First-principles data

PET-OMat-S (machine-learned potential) predicts that Nb₂TaTiSi₂ (Immm) (remark: doubtful: the cell and its end members may not have kept one structure) has a mixing enthalpy with respect to I4/mmm NbTiSi and I4/mmm NbTaSi of -16.41 meV per atom. DFT-PBEsol predicts that Nb₄Ta₃TiSi₄ (C2/m) (remark: doubtful: the cell and its end members may not have kept one structure) has a mixing enthalpy with respect to I4/mmm NbTiSi and I4/mmm NbTaSi of -2.953 meV per atom.